[the RPA on the rivals' mixture (on r2SCAN's orbitals)] In₂GeTe (I-42d): RPA energy relative to competing phases = 26 meV atom⁻¹
[the RPA on the rivals' mixture (on r2SCAN's orbitals)] Ag3Se4Cl (R3m): RPA energy relative to competing phases = 34 meV atom⁻¹